First-principles data

Task: estimate the HSE result for CaBSi (11-20) (No. 187) (8.8 Å thick).
Answer: calculated band-gap energy 0.00 eV